{"formula": "(110)-oriented GaSb with a clean surface", "case": "etch step (*F)2GaF2 → the surface without it + GaF3(g) (GaF3 leaving; once the site has reacted with 3 F2), 1.58 nm² cell", "xc": "r2SCAN+rVV10", "remark": "other bonds change too; the saddle covers only part of the step", "Ga-F distance at the transition state (a bond that the reaction breaks, shorter of two) [Å]": 1.87, "Ga-F distance at the transition state (a bond that the reaction breaks, longer of two) [Å]": 2.79, "lower bound on the transition state's imaginary frequency [cm-1]": 85}